r²SCAN predicts that Sc2Ni2Si (space group Immm) (-1.5% biaxial strain in the (001) plane) has a lattice constant a of 3.851 Å, a lattice constant b of 4.896 Å, a lattice constant c of 7.978 Å, a density of 5.198 g/cm³, a mean distance to the nearest neighbour of 2.473 Å and a shortest distance from Ni to its first shell of neighbours of 2.304 Å. PET-MAD-S 1.6 (machine-learned potential) gives Mo2RhCu (space group Pmmm) a shear modulus (Hill average) of 75.65 GPa, a Young's modulus (Hill average) of 204.6 GPa, a Poisson's ratio (Hill average) of 0.352, a longitudinal speed of sound in a polycrystal of 5.597 km/s, a transverse speed of sound in a polycrystal of 2.672 km/s and an elastic Debye temperature of 370.9 K. MACE-MPA-0 (machine-learned potential) gives Ba10CaLa (space group I4/mmm, tetragonal) (biaxial ε∥ = +2%, (100) plane) a lowest optical phonon at the zone centre (negative if imaginary) of 23.63 cm⁻¹. PET-MAD-S 1.6 (machine-learned potential) gives LaO6PRa2 (space group Fm-3m, cubic) a shear modulus (Hill average) of 67.62 GPa, a Young's modulus (Hill average) of 175.5 GPa, a Poisson's ratio (Hill average) of 0.297, a longitudinal speed of sound in a polycrystal of 5.320 km/s, a transverse speed of sound in a polycrystal of 2.857 km/s and an elastic Debye temperature of 390.5 K. PET-OMAD-S (machine-learned potential) gives As5In6P (space group C222, orthorhombic) a lowest optical phonon at the zone centre (negative if imaginary) of 50.02 cm⁻¹, a mean lattice thermal conductivity at 300 K of 17.41 W/(m K) and a mean lattice thermal conductivity at 300 K with a single isotope of each element of 17.44 W/(m K). mBJ predicts that ordered PbHf0.5Zr0.5O3 (space group Imm2, orthorhombic) has a mean electron effective mass of 0.46 electron masses. rev-vdW-DF2 gives Mo3SeTe5 (space group R3, rhombohedral) (remark: doubtful: the gap is so narrow that the bands may be inverted) a mean electron effective mass of 1.66 electron masses. rVV10 predicts that GePdSe4 (space group P2/m, monoclinic) has a lowest optical phonon at the zone centre (negative if imaginary) of 80.14 cm⁻¹. PBEsol predicts that HfZn3 (space group Pm-3m, cubic) (remark: without LO-TO splitting) has a highest zone-center phonon frequency of 197 cm⁻¹. HSE06 gives ordered Mg0.25Hg0.25Zn0.25Cd0.25Te (space group Cm, monoclinic) (biaxial ε∥ = -2%, (010) plane) a volume of 32.6 Å³ per atom. MS2 gives KO2Rh (space group P63/mmc, hexagonal) (remark: doubtful: it includes the strain energy of another functional's geometry) a formation energy of -1.18 eV per atom. PET-OMat-S (machine-learned potential) predicts that Al2In5Sb7 (space group R3m, rhombohedral) has a shear modulus (Hill average) of 18.28 GPa, a Young's modulus (Hill average) of 47.46 GPa, an elastic constant C11 of 66.79 GPa, an elastic constant C12 of 27.08 GPa, an elastic constant C13 of 21.81 GPa and an elastic constant C33 of 77.38 GPa. PBEsol gives BrCl2GaRb (space group P1, triclinic) a bulk modulus of 7 GPa. HSEsol+SOC gives Cu3AsTe2Se2 (space group C2) (+2% uniaxial strain along [001]) a theoretical band gap of 0.00 eV. r²SCAN predicts that Pb3STe3Zn (space group Amm2, orthorhombic) (remark: without LO-TO splitting) has a highest zone-center phonon frequency of 211 cm⁻¹. r²SCAN gives Hf3Ge3N8 (space group R-3m) (+3% biaxial strain in the (11-20) plane, other dimensions held) a mean distance to the nearest neighbour of 2.060 Å, a shortest distance from Hf to its first shell of neighbours of 2.035 Å and a longest distance from Hf to its first shell of neighbours of 2.242 Å.